DFT results

formula, symmetry, system, theory, remark, result, experiment
Cl, No. 12, -, r²SCAN+D3(BJ), -, crystallographic density Dx 2.191 g/cm³; length of lattice vector c 9.096 Å; conventional unit-cell parameter β 109.0 degrees, "Cl2 (solid, Cmce): density 2.03 g/cm³ (solid state)"
Pb7Sn2, P-31m, -, r2SCAN, -, crystallographic density Dx 10.24 g/cm³; mean NN distance 3.441 Å; lattice parameter along the a axis 6.073 Å; length of lattice vector c 8.573 Å; ⟨d⟩ from the Pb site to its 12 NNs 3.513 Å, -
HgS, I-4m2, -, r2SCAN, -, crystallographic density Dx 7.384 g/cm³; mean NN distance 2.571 Å; lattice parameter along the a axis 4.199 Å; length of lattice vector c 5.934 Å; ⟨d⟩ from the Hg site to its 4 NNs 2.571 Å, HgS (phase not stated): density 7.73 g/cm³
Al₈P₅As₃, No. 6, -, HSE06, -, crystallographic density Dx 2.890 g/cm³; mean NN distance 2.386 Å; lattice parameter along the a axis 7.856 Å; lattice parameter b 3.927 Å; length of lattice vector c 11.77 Å; conventional unit-cell parameter β 109.5 degrees, -
Mg₂Lu₂O₅, No. 194, -, r2SCAN, -, crystallographic density Dx 6.507 g/cm³; mean NN distance 2.035 Å; lattice parameter along the a axis 3.501 Å; length of lattice vector c 23.02 Å; Lu-site bond distance averaged over the first neighbor shell 2.198 Å, -
TaW₂Mo₅, No. 131, -, r2SCAN, -, crystallographic density Dx 13.39 g/cm³; mean NN distance 2.737 Å; lattice parameter along the a axis 6.341 Å; length of lattice vector c 6.341 Å, -
NbNiGe, No. 129, -, r2SCAN, -, crystallographic density Dx 8.719 g/cm³; mean NN distance 2.465 Å; lattice parameter along the a axis 3.622 Å; length of lattice vector c 6.512 Å; ⟨d⟩ from the Nb site to its 13 NNs 2.912 Å, -
Ag₂HgSnS₂Te₂, No. 39, -, r2SCAN, -, crystallographic density Dx 6.091 g/cm³; mean NN distance 2.585 Å; lattice parameter along the a axis 8.706 Å; lattice parameter b 8.899 Å; length of lattice vector c 12.03 Å; ⟨d⟩ from the Sn site to its 4 NNs 2.610 Å, -
PbMg₅Se₄Te₂, No. 156, -, r2SCAN, -, crystallographic density Dx 4.074 g/cm³; mean NN distance 2.642 Å; lattice parameter along the a axis 4.388 Å; length of lattice vector c 22.00 Å; ⟨d⟩ from the Mg site to its 4 NNs 2.660 Å, -
NiAg8, I4/mmm, -, PBEsol, -, crystallographic density Dx 10.69 g/cm³; mean NN distance 2.770 Å; lattice parameter along the a axis 8.472 Å; length of lattice vector c 3.990 Å; ⟨d⟩ from the Ag site to its 12 NNs 2.828 Å, -
KLaFeCl₆, No. 149, -, r2SCAN, -, crystallographic density Dx 2.692 g/cm³; mean NN distance 2.598 Å; lattice parameter along the a axis 6.864 Å; length of lattice vector c 6.749 Å; ⟨d⟩ from the La site to its 6 NNs 2.793 Å, -
Ta₄Ni, No. 87, -, r2SCAN, -, crystallographic density Dx 15.60 g/cm³; mean NN distance 2.750 Å; lattice parameter along the a axis 7.096 Å; length of lattice vector c 3.309 Å; ⟨d⟩ from the Ni site to its 14 NNs 2.966 Å, -
CoFeAs, No. 216, -, r2SCAN, doubtful, crystallographic density Dx 7.785 g/cm³; mean NN distance 2.360 Å; lattice parameter along the a axis 5.450 Å; ⟨d⟩ from the Fe site to its 4 NNs 2.360 Å, -
A15 Nb3Sn, Pm-3n, +1.6% uniaxial strain along [001], r2SCAN, -, crystallographic density Dx 8.821 g/cm³; mean NN distance 2.692 Å; d_min(Sn–first shell) 2.959 Å; maximum first-shell Sn–neighbour separation r_max 2.983 Å; mean transverse strain ε_trans -0.654 %, "unstrained Nb3Sn (Cr3Si type, Pm-3n): density 8.92 g/cm³ (from X-ray cell, X-ray density)"
SbIr₇, No. 225, -, PBEsol, -, crystallographic density Dx 20.77 g/cm³; mean NN distance 2.747 Å; lattice parameter along the a axis 7.770 Å; ⟨d⟩ from the Sb site to its 12 NNs 2.747 Å, -
RhPS, Pmn21, -, r2SCAN, -, crystallographic density Dx 5.913 g/cm³; mean NN distance 2.214 Å; lattice parameter along the a axis 3.557 Å; lattice parameter b 4.630 Å; length of lattice vector c 5.660 Å; ⟨d⟩ from the P site to its 4 NNs 2.286 Å, "RhPS (pyrite type): density 6.14 g/cm³ (298 K, X-ray density)"